{"formula": "zinc-blende SiGe", "sg": "F-43m", "case": "Ru on Si's site, an ordered alloy, charge 0, atom: Si with 4 Ge at 2.40 to 2.41 Å, 3.9 Å from the defect", "xc": "DFT-r2SCAN", "remark": "metastable, as the same atoms form a lower defect", "QTAIM atomic charge of Si in the ground state [e]": 0.33, "Si Bader charge variation ΔQ with respect to the perfect lattice [e]": -0.02}
{"formula": "amorphous SiO2 with 4.1 F per nm²", "case": "etch step (*O)2SiF2 + ClF3(g) → (*O)SiF3 + *OClF2 (ClF3 breaking the Si-O back bond; once the site has reacted with 1 HF), at the Si that starts bonded to F at 1.56, F at 1.57, O at 1.60 and O at 1.60 Å, whose 1.60 Å bond breaks, 1.45 nm² cell", "xc": "HSE06-D3(BJ)//r2SCAN+rVV10 with a CCSD(T) cluster correction", "remark": "r2SCAN+rVV10 missed its lab check on barriers; a lower path may exist; one patch of a glass that a learned potential made; one site of one small amorphous model; the surface is metastable, as it has a lower form", "activation energy from the adsorbed state [eV]": 0.83, "TS energy relative to isolated reactants [eV]": 0.53, "reverse activation energy [eV]": 0.87, "effective barrier (largest energy rise from an earlier to a later state along the pathway) [eV]": 0.83}